Calculated properties

At the mBEEF level, a (1 0 0)-oriented CeAu4Zn2 surface (space group I4/mmm) (d_slab = 3.5 Å) shows a magnetic moment of 0.19 μB per atom. At the HSE06 level, a (11-20)-oriented MnCu3Al6 surface (space group P3m1) (d_slab = 6.1 Å) shows a magnetic moment of 0.38 μB per atom. According to PBEsol, a (10-10)-oriented Rb2LiCrI6 surface (space group P-3m1) (d_slab = 13.6 Å) has a magnetic moment of 0.30 μB per atom. According to HISS, a (1 0 0)-oriented PuOCl surface (space group P4/nmm) (d_slab = 9.8 Å) has a magnetic moment of 1.67 μB per atom. At the PBEsol level, a film with its surfaces parallel to the (001) planes of Y5AuTe4 (thickness ≈ 9 Å, indices referred to the ordered cell, Gd substituted for the outermost Y) shows a magnetic moment of 2.40 μB per atom. At the PBEsol level, a (1 1 0)-oriented CoV surface (space group Pm-3m) (d_slab = 10.1 Å) shows a magnetic moment of 0.60 μB per atom. According to r2SCAN, U2Cu4As5 (space group I4/mmm) has a magnetic moment of 0.39 μB per atom. According to r2SCAN, Ca2CoNiO2 (space group I-42m) has a magnetic moment of 0.17 μB per atom. At the r2SCAN+D3(BJ)-ATM level, TiVO4 (space group Pmma) shows a magnetic moment of 0.17 μB per atom. According to v2-sregTM, GdSn2 (space group Cmcm) has a magnetic moment of 2.36 μB per atom. According to HSE06, the (100) surface of CrFe2Pd8 (space group C2/m) (13.2 Å film) (remark: not the ground state) has a magnetic moment of 1.15 μB per atom. At the HSE06 level, a film with its surfaces parallel to the (100) planes of Na3CrO4 (≈10-Å-thick layer, indices in the ordered crystal's lattice basis) shows a magnetic moment of 0.12 μB per atom. According to r2SCAN, orthorhombic perovskite YbVO3 (remark: 4f moments left out) has a magnetic moment of 0.20 μB per atom. According to PBEsol, a (1 0 0)-oriented EuCuGa3 surface (space group I4mm) (d_slab = 4.2 Å) (remark: not the ground state) has a magnetic moment of 1.40 μB per atom. At the PBEsol level, a (1 0 0)-oriented CuTa2O6 surface (space group Imm2) (d_slab = 5.7 Å) shows a magnetic moment of 0.11 μB per atom. According to mBEEF, the (100) surface of Co2NiAl (space group I-4m2) (3.6 Å film) has a magnetic moment of 0.91 μB per atom. At the LDA level, Ni6CoPt (space group P-6m2) shows a magnetic moment of 0.72 μB per atom. At the HISS level, the (11-20) surface of Co2AgAl (space group P-6m2) (5.3 Å film) shows a magnetic moment of 0.91 μB per atom. At the HSE06 level, a (1 0 0)-oriented Na3CoO2 surface (space group P42/mnm) (d_slab = 13.9 Å) shows a magnetic moment of 0.33 μB per atom. At the r2SCAN level, a film with its surfaces parallel to the (100) planes of Sr2RhCuO6 (around 10 angstroms thick, outermost oxygen swapped out for sulfur) shows a magnetic moment of 0.18 μB per atom. In the lab, TaCo2Al (Fm-3m) shows a saturation moment per atom of 0.375 μB (L2_1). According to PBEsol, L21 TaCo2Al has a magnetic moment of 0.49 μB per atom. According to PBEsol+SOC, Ba2SrFe2PbO9 (space group P-3m1) has a magnetic moment of 0.51 μB per atom. According to PBEsol, a (1 0 1)-oriented CoSn2 surface (space group I4/mcm) (d_slab = 4.1 Å) has a magnetic moment of 0.17 μB per atom. At the HSE06 level, a (110) film of MnAu8Cu2 (about 8 Å thick (on the ordered crystal's own axes)) shows a magnetic moment of 0.43 μB per atom.